At the HSE06 level, a (10-10) film of Sr6RhSb2 (about 8 Å thick (on the ordered crystal's own axes), with Na for the outermost Sr) shows a density of states N(E) averaged over approximately EF ± 0.2 eV of 0.275 states/eV per atom.

According to r2SCAN, a (10-10) slab of Sc4RhPd2Ga (#166) (t_film = 5.3 Å) has a density of states N(E) averaged over approximately EF ± 0.2 eV of 0.748 states/eV per atom.

At the HSE06 level, the (010) surface of Zr3Ti2TaN6 (C2/m) (9.4 Å film) shows a density of states N(E) averaged over approximately EF ± 0.2 eV of 0.284 states/eV per atom.

At the HSE06 level, the (010) surface of Ca6PdAu5 (Cmmm) (22.6 Å film) shows a density of states N(E) averaged over approximately EF ± 0.2 eV of 0.549 states/eV per atom.